amorphous oxide with a metal composition of In:Ga:Zn = 2:1:2, In atom (with a share of the trapped electrons; neighbours O at 2.13, 2.13, 2.27, 2.48 and 2.59 Å; nearest metal Zn at 2.86 Å; 4.5 Å from the defect) at interstitial H (charge -1; as a hydroxyl; nearest metals Zn at 2.4 Å, Ga at 2.5 Å, Ga at 2.6 Å, In at 2.8 Å and Ga at 2.8 Å) | LAK ΔSCF on r2SCAN geometries (remark: not checked against measurements; a learned potential made the glass; the structure isn't a minimum in HSE06; it may ionize in a larger cell; metals trap two of the electrons, and in HSE06 such forms are almost never as stable as charge +1; includes a lasting rearrangement of the glass; without the cell's charged background, about 0.2 eV higher per unit of positive charge) | core-level In 3d binding-energy shift (relative to its element's mean in the defect-free film) -0.52 eV